Simulation summary

Compound  Symmetry  System  Theory  Remark  Result
methylated amorphous SiO2 as a model for SiOCH, with 2.8 Si–CH3 nm⁻² and 1.4 OH nm⁻²  -  reaction OH* + CF3COOH → O2CCF3* + H2O, 1.45 nm² supercell, gas pressure 10 Pa  transition-state theory on optB88-vdW//r2SCAN+rVV10  not checked against measurements; one patch of a glass that a learned potential made; the slab may have a lower form  Arrhenius activation energy for desorption of the gaseous product at 250 °C 0.30 eV; log10 of the rate coefficient for desorption of the gaseous product in s⁻¹ at 250 °C 11.9
H3PO4 attack on SiH3–OSiH3 (molecular model of hydridosilsesquioxane) in water with cleavage of the Si–O bond  -  direct mechanism with no adduct intermediate, 3 additional explicit waters, etchant concentration 1 mol/L  ωB97M-V/SMD//B3LYP-D4  this method missed its lab check; the change with temperature is unreliable; a lower path may exist  Δ‡G at 80 °C (greatest increase from the reactants or any preceding local minimum) 72.7 kJ mol⁻¹; lg(k/s⁻¹) per bond from Eyring theory at 80 °C and c(etchant) = 1 mol/L 2.1; Δ‡G at 160 °C (greatest increase from the reactants or any preceding local minimum) 87.6 kJ mol⁻¹; lg(k/s⁻¹) per bond from Eyring theory at 160 °C and c(etchant) = 1 mol/L 2.4
TiN  Fm-3m  unsupported 0.37-nm-thick nanosheet with (111) faces, made, 3 atomic layers thick, Ti-terminated top and bottom, current in the [1-21] direction at 300 K  PBEsol on rescaled r2SCAN geometries  not checked against measurements  G_ball/W 6.09 G₀/nm; ballistic conductance per unit area 1.29 ×10¹⁵ S/m²; (G_bal/A)/(G_bal/A)_bulk 1.00; bulk-normalized conductivity (CRTA, same τ as bulk) 0.340; percentage of ballistic conductance from the spin channel that dominates transport 50 %
CH2CH2OH adsorbed on Rh(111) precovered with 6.0 Cl per nm²  -  1.01 nm² cell  RPBE//rev-vdW-DF2  the same calculation in rev-vdW-DF2 missed its lab check on clean surfaces  energy of formation from CH4(g), H2O(g) and H2(g) 2.94 eV; E_ads − E_ads(clean surface), positive if weaker 0.31 eV